Simulation summary

A neutral Ni vacancy (next to 4 Co and 8 Ni) in FeCoNi6 (P4/mmm) (32-atom cell) was studied in r2SCAN meta-GGA, where its electronic density of states near the Fermi level (within about 0.4 eV) equals 0.840 states/eV per atom, its spin polarization near the Fermi level equals -67.57 %, its total spin magnetic moment of the cell equals 36.88 μB and its max. atomic spin moment ms equals 3.128 μB. A neutral Vac_Sn center (next to 3 Ge and 1 Si) in Sn2SiGe7 (Cm) (30-atom cell) was studied in DFT-LDA, where its electronic density of states near the Fermi level (within about 0.4 eV) equals 0.229 states/eV per atom. Within r2SCAN meta-GGA, a Zn_Pt center in C15 CaPt2 (Fd-3m) (1 in 16) is found to have an electronic density of states near the Fermi level (within about 0.4 eV) of 0.524 states/eV per atom. Within DFT (PBE), an In_Sn center in Rh2Sn (Pnma) (12.5% In) is found to have an electronic density of states near the Fermi level (within about 0.4 eV) of 0.736 states/eV per atom. InGaNAs (P3m1) was studied in DFT (PBE), where its electronic density of states near the Fermi level (within about 0.4 eV) equals 0.293 states/eV per atom. Within DFT (PBEsol), GeSi7 (R3) is found to have an electronic density of states near the Fermi level (within about 0.4 eV) of 0.136 states/eV per atom. Within r2SCAN meta-GGA, a neutral Vac_N center in TiTaCN (R3m) (28-atom cell) is found to have an electronic density of states near the Fermi level (within about 0.4 eV) of 0.352 states/eV per atom. Within r2SCAN meta-GGA, a P_N center in Ti2CN (R-3m) (25% P) is found to have an electronic density of states near the Fermi level (within about 0.4 eV) of 0.333 states/eV per atom. SnCuO2 (P4mm) was studied in rVV10 (remark: doubtful), where its electronic density of states near the Fermi level (within about 0.4 eV) equals 0.383 states/eV per atom. A neutral Zn_Al center (next to 10 Al and 2 Zn) in Zn2Al5 (C2/m) (35-atom cell) was studied in DFT-LDA, where its electronic density of states near the Fermi level (within about 0.4 eV) equals 0.381 states/eV per atom. Within DFT-LDA, Sr4Bi3 (I-43d) (remark: doubtful) is found to have an electronic density of states near the Fermi level (within about 0.4 eV) of 0.530 states/eV per atom. Within DFT (PBEsol), a Sb_Pb center in PbGe11 (P3m1) (1 in 4) is found to have an electronic density of states near the Fermi level (within about 0.4 eV) of 0.150 states/eV per atom. Within DFT (PBEsol), Sc substituting for Hf in HfZr (P-6m2) (1 in 18) is found to have an electronic density of states near the Fermi level (within about 0.4 eV) of 0.968 states/eV per atom. Within DFT (PBE), Zn substituting for Al in C15 CaAl2 (Fd-3m) (1 in 16) is found to have an electronic density of states near the Fermi level (within about 0.4 eV) of 0.526 states/eV per atom. CaHfNi2C2 (P-4m2) was studied in DFT-LDA, where its electronic density of states near the Fermi level (within about 0.4 eV) equals 0.466 states/eV per atom. Within revPBE, A15 V3Si (Pm-3n) (remark: doubtful) is found to have an electronic density of states near the Fermi level (within about 0.4 eV) of 1.191 states/eV per atom. Within DFT (PBEsol), Ru3Rh2NiAl6 (C2/m) is found to have an electronic density of states near the Fermi level (within about 0.4 eV) of 0.258 states/eV per atom. A Pd_Au center (next to 10 Au and 2 Sn) in ζ′-Au5Sn (5% Pd) was studied in DFT (PBE), where its electronic density of states near the Fermi level (within about 0.4 eV) equals 0.303 states/eV per atom. PtCo3Al4 (P4/mmm) was studied in DFT (PBE), where its electronic density of states near the Fermi level (within about 0.4 eV) equals 0.433 states/eV per atom. WNbSe2Te2 (P3m1) was studied in vdW-DF2, where its electronic density of states near the Fermi level (within about 0.4 eV) equals 0.464 states/eV per atom. Within LAK, a Ge_Si center (next to 2 Hf, 6 Si, 1 Ti and 3 W) in TiW2HfSi4 (Pmm2) (25% Ge) (remark: doubtful: the cells may differ in a second way, such as a distortion that only some of them made, so their differences needn't come from the stated change) is found to have an electronic density of states near the Fermi level (within about 0.4 eV) of 0.459 states/eV per atom. Within r2SCAN meta-GGA, Mo substituting for Ti in TiNbAlC (P-3m1) (1 in 8) is found to have an electronic density of states near the Fermi level (within about 0.4 eV) of 0.351 states/eV per atom. Within r2SCAN+SOC, B substituting for C (4-fold site) in TaSi3C2Ge2 (Pm) (25% B) is found to have an electronic density of states near the Fermi level (within about 0.4 eV) of 0.242 states/eV per atom. Hf2SSeTe2 (Cm) was studied in r2SCAN+D3(BJ)-ATM, where its electronic density of states near the Fermi level (within about 0.4 eV) equals 0.145 states/eV per atom.